Calculated properties

Sr₄Ag in R3̄m, no. 166 by GGA-PBEsol → density of states within about 0.4 eV of the Fermi level 1.004 states/eV per atom